Simulation summary

HfPtSSe3 [P3m1, no. 156], (0001)-plane biaxial strain: +4.5%, cell clamped out of plane | rVV10 | elastic strain energy 44.58 meV atom⁻¹ | average in-plane normal stress (+ tensile, − compressive) 6.173 GPa
Hf3NbRu2 [I-4m2, no. 119] | DFT (PBEsol) | ρ 13.10 g/cm^3 | mean nearest-neighbour distance 2.798 angstrom | lattice constant a 4.515 angstrom | lattice constant c 20.66 angstrom | average nearest-neighbor distance around Hf (CN = 8) 2.883 angstrom | average nearest-neighbor distance around Nb (CN = 8) 2.868 angstrom